Simulation summary

Task: estimate the PBE result for Ni2GeSi (P2_1) (-1.6% (001) biaxial strain).
Answer: DOS within ~0.2 eV of EF 0.372 states/eV per atom

Q: What does PBE0@PBE give for Ga3AlAs4 (Cc)?
A: The calculated energy band gap is 2.3 eV.
In the lab, Ga0.75Al0.25As (alloy, F-43m) shows a band gap of 1.81 eV (film, 300 K, direct, reflectivity).

Task: estimate the PBE result for Na3RbO2 (P6/mmm).
Answer: average volume per atom 18 A^3/atom

Q: What does PBE give for SnTiBa2O6 (P4/mmm)?
A: The formation enthalpy is -2.6 eV per atom.